Simulation summary

* La2Rh4PdBi3 [P-4m2]: HISS DOS near E_F (about ±0.2 eV) 0.342 states/eV per atom
* CaCuO2 [P21/m], at 2 GPa: HSE06 DOS near E_F (about ±0.2 eV) 0.161 states/eV per atom
* Nb2P3 [Cmcm]: r²SCAN DOS near E_F (about ±0.2 eV) 0.494 states/eV per atom
* CaFeN3 [Cmcm]: r²SCAN DOS near E_F (about ±0.2 eV) 0.599 states/eV per atom
* Ti4SnC2Se [P-6m2], at 20 GPa: r²SCAN DOS near E_F (about ±0.2 eV) 0.370 states/eV per atom
* RhMn3Ag2 [Pm]: HISS DOS near E_F (about ±0.2 eV) 0.346 states/eV per atom, spin polarisation near the Fermi level -15.40 %, maximum atom-resolved spin moment 4.507 μB
* Ni3InSnS2 [R-3m], +1.5% isotropic strain within the (0001) plane: r²SCAN+SOC DOS near E_F (about ±0.2 eV) 0.455 states/eV per atom, E(ε) − E(0) 3.284 meV atom⁻¹, ⟨σ_∥⟩ (tension positive) 2.105 GPa
* Zr2S3Se [Fmm2], at 8 GPa: GFN1-xTB (tight binding) DOS near E_F (about ±0.2 eV) 1.144 states/eV per atom
* RuFe3Al4 [P4/mmm]: PBEsol DOS near E_F (about ±0.2 eV) 1.000 states/eV per atom, spin polarisation near the Fermi level -59.24 %, arithmetic mean of the Voigt and Reuss shear moduli 108.1 GPa, polycrystalline Young's modulus (Hill) 272.9 GPa, elastic constant C11 281.2 GPa, elastic constant C12 131.9 GPa
* Ti2ScN [R3m], on the lattice of Ti2InN: PBEsol DOS near E_F (about ±0.2 eV) 0.842 states/eV per atom, mean magnitude of the group velocity on the Fermi surface 1.989 10⁵ m/s
* Tb2O3 [P-3m1], -1% biaxial strain in the (0001) plane: PBEsol+SOC DOS near E_F (about ±0.2 eV) 2.628 states/eV per atom, maximum atom-resolved spin moment 5.751 μB, maximum magnitude of the site-projected orbital moment 1.638 μB
* Nb3VC3 [R3m]: WC DOS near E_F (about ±0.2 eV) 0.482 states/eV per atom